Computed values

* AlCrRh₂ (#123): r²SCAN states at the Fermi level 0.51 per eV per atom
* SrPd4Ga6 (P-6m2): r²SCAN states at the Fermi level 0.30 per eV per atom